a (110) superlattice of perovskite SrZrO3 and BaZrO3, 1 and 1 cation planes in turn, stress-free, space group P42/nmc, pseudocubic axes a ≤ b, single domain at 0 K and fixed strain; DFT (PBEsol) (remark: not checked against measurements; functionals disagree on whether it's polar; its symmetry isn't settled); dielectric constant κ normal to the layers, averaged over the field range ±1 MV/cm 48.7; ΔP⊥ at an out-of-plane field of 1 MV/cm 4.22 μC/cm²; stored energy density at an out-of-plane field of 1 MV/cm 2.09 J/cm³